{"compound": "Rh2In5", "space_group": "C2/m", "method": "r2SCAN, from the optical spectrum", "Drude plasma frequency [eV]": 4.11}
{"compound": "Pr3GeN", "space_group": "Pm-3m", "method": "r2SCAN, from the optical spectrum", "Drude plasma frequency [eV]": 4.46}
{"compound": "Zr4TiN5", "space_group": "R-3m", "method": "r2SCAN, from the optical spectrum", "Drude plasma frequency [eV]": 7.32}
{"compound": "HoRuSi", "space_group": "Pnma", "method": "r2SCAN, from the optical spectrum", "Drude plasma frequency [eV]": 2.96}
{"compound": "Sc4PtGe3", "space_group": "Pmm2", "method": "r2SCAN, from the optical spectrum", "Drude plasma frequency [eV]": 2.99}
{"compound": "LaPdSn", "space_group": "P-62m", "method": "r2SCAN, from the optical spectrum", "Drude plasma frequency [eV]": 2.09}
{"compound": "Nd2Cu2Cd", "space_group": "Cmmm", "system": "wavelength: 633, thickness: 10", "method": "PBEsol, from the optical spectrum", "Drude plasma frequency [eV]": 3.76}
{"compound": "Pd5Ag2Sn", "space_group": "I4/mmm", "method": "r2SCAN, from the optical spectrum", "Drude plasma frequency [eV]": 3.34}